{"formula": "MoO2Cl2 on clean amorphous HfO2", "case": "molecular adsorption, coverage 0.84 nm⁻²", "xc": "r²SCAN+rVV10", "remark": "one small patch, and a learned potential made the glass", "shortest bond from adsorbate Cl to surface Hf [Å]": 2.61, "shortest bond from adsorbate O to surface Hf [Å]": 2.09, "shortest bond from adsorbate Mo to surface O [Å]": 1.87, "largest change in Mo-Cl bond length on adsorption [Å]": 0.348, "largest change in Mo-O bond length on adsorption [Å]": 0.113}
{"formula": "surface-bound SiCl2F2 on (210)-oriented HfSi (silicon termination, axial lengths b < c < a)", "xc": "rev-vdW-DF2", "shortest bond from adsorbate Cl to surface Hf [Å]": 2.83, "F-Si bond length within the adsorbate [Å]": 1.58, "longest Si-Cl bond length within the adsorbate [Å]": 2.06}